Formula & Symmetry & Method & Maximum local magnetic moment [Bohr magnetons] & Saturation magnetization [T] & Absolute spin polarisation at the Fermi level [%] & min(E$_{non}$-FM) − E$_{FM}$ [meV per magnetic atom] \\
\hline
B$_{2}$Fe$_{5}$S & I4/mcm, No. 140 & r2SCAN & 2.63 & 1.74 & 55 & 26 \\